* Al substituting for Sc at the coincidence interface of Al3Sc(111) with Ti-terminated TiN(111), most stable site, one antisite atom per 0.87 nm², matched at 1:4 surface cells, rotated by 0°, TiN strained by -3.4% and -3.4%: r2SCAN meta-GGA (remark: an idealized interface, with no sites tried inside the TiN) shortest Al-Ti interatomic distance around the antisite 2.78 Å, d_min(Al-Al) from the antisite atom 2.86 Å, shortest Al-N interatomic distance around the antisite 3.79 Å, Bader charge of the Al antisite -0.13 e, Hirshfeld-partitioned magnetic moment of the antisite Al 0.00 μB, Voronoi cell volume of the Al antisite atom 16.4 Å^3